{"formula": "bare TiN(100)", "case": "RuO4 adsorbed on a full inhibitor layer of ethanethiol (bound by EtSH → C2H5S* + ½ H2; 5.0 per nm²), less one molecule per cell,, 1.78 nm² cell", "xc": "r2SCAN+rVV10", "minimum O(molecule)–Ti(surface) distance [Å]": 1.72, "z-position of the precursor Ru relative to the top heavy atom of the undisturbed layer [Å]": -1.9, "Bader net charge of the adsorbate [e]": -1.75}